β-silicon carbide, (V_C–V_Si) defect complex, 3C polytype, charge -1, spin 1/2, about Cs symmetry, nucleus: C with 4 Si at 1.88 to 1.91 Å, 2.94 Å from the atom with the most spin, mean of 2 alike by PBEsol on HSE06 geometries => carbon-13 contact hyperfine coupling 12.0 MHz, b(¹³C) (where A∥ = a + 2b) 3.59 MHz, spin-up minus spin-down electron count in the atom's Voronoi cell 0.034 electrons